First-principles data

| Crystal | Symmetry | System | Functional | Remark | Result |
|---|---|---|---|---|---|
| α-quartz SiO₂ | - | hafnium–nitrogen complex (Hf_Si–N_O), most stable geometry for each charge state | r2SCAN | the supercell may bias an open shell's anisotropy; depends on the cell's size; not checked against measurements | strain derivative of the defect formation energy, dE_f/dε, for biaxial tension in the (001) plane, q = +2, EF at the VBM -65 meV/%; lowest slope of formation energy vs. tensile strain among defect orientations, uniaxial stress along [100], charge +2, Fermi level at the valence band maximum -121 meV/%; maximum strain derivative of the defect formation energy over orientations, uniaxial tension along [100], charge state +2, Fermi level at the VBM 74 meV/% |
| cubic Y₂O₃ | - | cobalt-on-yttrium substitution (Co_Y), most stable geometry for each charge state | r2SCAN | the supercell may bias an open shell's anisotropy; not checked against measurements | lowest (most negative or least positive) strain derivative of the formation energy among defect orientations, (001) biaxial tension, q = 0 97 meV/%; biaxial strain coefficient of the defect formation energy ((001) plane, tensile positive), highest value over all orientations, charge state 0 133 meV/%; dE_f/dε for uniaxial stress ∥ [110] (ε > 0 in tension, q = 0, min. over orientations) 23 meV/%; dE_f/dε for uniaxial stress ∥ [110] (ε > 0 in tension, q = 0, max. over orientations) 72 meV/% |
| CaF₂ | Fm3̄m | oxygen–vacancy complex (O_F–v_F), most stable geometry for each charge state | HSE06 | the supercell may bias an open shell's anisotropy; not checked against measurements | min. slope of formation energy vs. (001) biaxial tensile strain across orientational variants of the defect, q = +1, EF = VBM -25 meV/%; biaxial strain coefficient of the defect formation energy ((001) plane, tensile positive), highest value over all orientations, charge state +1, Fermi energy at the valence-band edge -19 meV/%; lowest slope of formation energy vs. tensile strain among defect orientations, uniaxial stress along [110], charge +1, Fermi level at the valence band maximum -11 meV/%; maximum strain derivative of the defect formation energy over orientations, uniaxial tension along [110], charge state +1, Fermi level at the VBM 1 meV/% |
| monoclinic ZrO2 | P21/c | F on O's site next to Y on Zr's site, in its lowest form at each charge | HSE06 | the supercell may bias an open shell's anisotropy; unreliable, as a carrier is only weakly bound; not checked against measurements | strain derivative of the defect formation energy, dE_f/dε, for biaxial tension in the (001) plane, q = -1, EF at the VBM -154 meV/%; linear coefficient of E_f(ε) for uniaxial stress in the [100] direction, ε > 0 in tension, charge state -1, εF at the VBM -91 meV/% |
| HfZrO4 | Pc | W on Hf's site next to Y on Hf's site, an ordered alloy, in its lowest form at each charge | DD-r2SCAN | the supercell may bias an open shell's anisotropy; not checked against measurements | strain derivative of the defect formation energy, dE_f/dε, for biaxial tension in the (001) plane, q = -1, EF at the VBM -88 meV/%; linear coefficient of E_f(ε) for uniaxial stress in the [100] direction, ε > 0 in tension, charge state -1, εF at the VBM 6 meV/% |
| α-Al₂O₃ | R3̄c | magnesium–vacancy complex (Mg_Al–v_Al), most stable geometry for each charge state | HSE06 | the spin is unsure; the supercell may bias an open shell's anisotropy; not checked against measurements | strain derivative of the defect formation energy, dE_f/dε, for biaxial tension in the (001) plane, q = -1, EF at the VBM -293 meV/%; lowest slope of formation energy vs. tensile strain among defect orientations, uniaxial stress along [100], charge -1, Fermi level at the valence band maximum -127 meV/%; maximum strain derivative of the defect formation energy over orientations, uniaxial tension along [100], charge state -1, Fermi level at the VBM -56 meV/% |
| rutile SnO2 | P42/mnm | Al on Sn's site next to Sb on Sn's site, in its lowest form at each charge | DD-r2SCAN | the supercell may bias an open shell's anisotropy; not checked against measurements | strain derivative of the defect formation energy, dE_f/dε, for biaxial tension in the (001) plane, q = +1, EF at the VBM 136 meV/%; lowest slope of formation energy vs. tensile strain among defect orientations, uniaxial stress along [100], charge +1, Fermi level at the valence band maximum 25 meV/%; maximum strain derivative of the defect formation energy over orientations, uniaxial tension along [100], charge state +1, Fermi level at the VBM 29 meV/% |
| rhombohedral perovskite LaAlO₃ | - | strontium-on-lanthanum substitution (Sr_La), most stable geometry for each charge state | DD-r2SCAN | rough, as the host's stress is far from linear; the supercell may bias an open shell's anisotropy; not checked against measurements | strain derivative of the defect formation energy, dE_f/dε, for biaxial tension in the (001) plane, q = +1, EF at the VBM -42 meV/%; lowest slope of formation energy vs. tensile strain among defect orientations, uniaxial stress along [100], charge +1, Fermi level at the valence band maximum -38 meV/%; maximum strain derivative of the defect formation energy over orientations, uniaxial tension along [100], charge state +1, Fermi level at the VBM 27 meV/% |
| MgO | - | aluminum–vacancy complex (Al_Mg–v_Mg), most stable geometry for each charge state | DD-r2SCAN | the supercell may bias an open shell's anisotropy; not checked against measurements | lowest (most negative or least positive) strain derivative of the formation energy among defect orientations, (001) biaxial tension, q = 0 28 meV/%; biaxial strain coefficient of the defect formation energy ((001) plane, tensile positive), highest value over all orientations, charge state 0 42 meV/%; dE_f/dε for uniaxial stress ∥ [110] (ε > 0 in tension, q = 0, min. over orientations) -1 meV/%; dE_f/dε for uniaxial stress ∥ [110] (ε > 0 in tension, q = 0, max. over orientations) 27 meV/% |
| Si₂N₂O | Cmc2₁ | aluminum–aluminum complex (Al_Si–Al_Si), most stable geometry for each charge state | r2SCAN | the supercell may bias an open shell's anisotropy; not checked against measurements | strain derivative of the defect formation energy, dE_f/dε, for biaxial tension in the (001) plane, q = -1, EF at the VBM -211 meV/%; linear coefficient of E_f(ε) for uniaxial stress in the [100] direction, ε > 0 in tension, charge state -1, εF at the VBM -119 meV/% |
| Cu₂O | Pn3̄m | nitrogen–nitrogen complex (N_O–N_O), most stable geometry for each charge state | HSE06 | the spin is unsure; the supercell may bias an open shell's anisotropy; not checked against measurements | lowest (most negative or least positive) strain derivative of the formation energy among defect orientations, (001) biaxial tension, q = 0 -14 meV/%; biaxial strain coefficient of the defect formation energy ((001) plane, tensile positive), highest value over all orientations, charge state 0 40 meV/%; dE_f/dε for uniaxial stress ∥ [110] (ε > 0 in tension, q = 0, min. over orientations) -7 meV/%; dE_f/dε for uniaxial stress ∥ [110] (ε > 0 in tension, q = 0, max. over orientations) 14 meV/% |
| monoclinic Ga₂O₃ | - | iron–hydrogen complex (Fe_Ga–Hᵢ), most stable geometry for each charge state | DD-r2SCAN | the pair may not be bound; the supercell may bias an open shell's anisotropy; not checked against measurements | strain derivative of the defect formation energy, dE_f/dε, for biaxial tension in the (001) plane, q = +2, EF at the VBM -1 meV/%; linear coefficient of E_f(ε) for uniaxial stress in the [100] direction, ε > 0 in tension, charge state +2, εF at the VBM -30 meV/% |
| beta-Si₃N₄ | - | carbon–titanium complex (C_Si–Ti_Si), most stable geometry for each charge state | HSE06 | the supercell may bias an open shell's anisotropy; not checked against measurements | strain derivative of the defect formation energy, dE_f/dε, for biaxial tension in the (001) plane, q = +1, EF at the VBM -153 meV/%; lowest slope of formation energy vs. tensile strain among defect orientations, uniaxial stress along [100], charge +1, Fermi level at the valence band maximum -146 meV/%; maximum strain derivative of the defect formation energy over orientations, uniaxial tension along [100], charge state +1, Fermi level at the VBM 86 meV/% |
| bixbyite In₂O₃ | - | zinc–hydrogen complex (Zn_In–Hᵢ), most stable geometry for each charge state | DD-r2SCAN | the supercell may bias an open shell's anisotropy; not checked against measurements | min. slope of formation energy vs. (001) biaxial tensile strain across orientational variants of the defect, q = +1, EF = VBM -33 meV/%; biaxial strain coefficient of the defect formation energy ((001) plane, tensile positive), highest value over all orientations, charge state +1, Fermi energy at the valence-band edge 43 meV/%; lowest slope of formation energy vs. tensile strain among defect orientations, uniaxial stress along [110], charge +1, Fermi level at the valence band maximum -17 meV/%; maximum strain derivative of the defect formation energy over orientations, uniaxial tension along [110], charge state +1, Fermi level at the VBM 27 meV/% |
| baddeleyite-type HfO₂ | - | fluorine–yttrium complex (F_O–Y_Hf), most stable geometry for each charge state | DD-r2SCAN | the supercell may bias an open shell's anisotropy; not checked against measurements | strain derivative of the defect formation energy, dE_f/dε, for biaxial tension in the (001) plane, q = +1, EF at the VBM -122 meV/%; linear coefficient of E_f(ε) for uniaxial stress in the [100] direction, ε > 0 in tension, charge state +1, εF at the VBM -23 meV/% |
| ZrSiO₄ | I4₁/amd | nitrogen–phosphorus complex (N_O–P_Si), most stable geometry for each charge state | r2SCAN | the supercell may bias an open shell's anisotropy; not checked against measurements | strain derivative of the defect formation energy, dE_f/dε, for biaxial tension in the (001) plane, q = +1, EF at the VBM -41 meV/%; lowest slope of formation energy vs. tensile strain among defect orientations, uniaxial stress along [100], charge +1, Fermi level at the valence band maximum -33 meV/%; maximum strain derivative of the defect formation energy over orientations, uniaxial tension along [100], charge state +1, Fermi level at the VBM -7 meV/% |
| quartz-type GeO₂ | - | aluminum–nitrogen complex (Al_Ge–N_O), most stable geometry for each charge state | DD-r2SCAN | the supercell may bias an open shell's anisotropy; depends on the cell's size; not checked against measurements | strain derivative of the defect formation energy, dE_f/dε, for biaxial tension in the (001) plane, q = +1, EF at the VBM -43 meV/%; lowest slope of formation energy vs. tensile strain among defect orientations, uniaxial stress along [100], charge +1, Fermi level at the valence band maximum -50 meV/%; maximum strain derivative of the defect formation energy over orientations, uniaxial tension along [100], charge state +1, Fermi level at the VBM 33 meV/% |